DFT results

## BF2* → BF* + F* on Mo(321)
rev-vdW-DF2 results
remark: this method missed its lab check
activation barrier from the adsorbed reactant: 0.11 eV

## perovskite BaZrO3, (001) film at +3% biaxial strain, space group Ima2, pseudocubic axes a ≤ b
LDA results
remark: not checked against measurements; functionals disagree on how polar it is; its symmetry isn't settled
mean polar displacement of Zr along a: 0.035 Å
mean polar displacement of Zr along b: 0.035 Å
mean polar displacement of Zr along c: 0.000 Å

## OH-terminated amorphous SiO2 (4.1 OH nm⁻²), N atom (in C12H31MoN4; bonded to C and Mo; accepting an H bond from O; one of 2 alike) of reacted Mo(NtBu)2(NMe2)2 (turned into C12H31MoN4 (with H from the slab, on O)), adsorbate coverage of 0.34 per nm²
HSE06 ΔSCF on r²SCAN+rVV10 geometries results
remark: not checked against measurements; one small patch, and a learned potential made the glass; the surface is metastable, as it has a lower form; other products may be lower
core-level N 1s binding-energy shift (relative to N bonded to C and Mo in gaseous Mo(NtBu)2(NMe2)2): 0.18 eV

## a-InGaZnO (In:Ga:Zn = 1:1:2), O atom (bonded to 4 Zn; 3.57 Å from the defect) at an O vacancy holding one H (charge -1; as H on metal; the missing O was bonded to 1 In, 1 Ga and 2 Zn; nearest metals In at 1.7 Å, In at 2.1 Å, Zn at 2.2 Å, Ga at 2.7 Å and Zn at 3.2 Å)
LAK on r²SCAN geometries results
remark: such values missed their lab check; a learned potential made the glass; metals trap two of the electrons, and in HSE06 such forms are almost never as stable as charge +1; includes a lasting rearrangement of the glass
quadrupole coupling C_Q of ¹⁷O: 5.17 MHz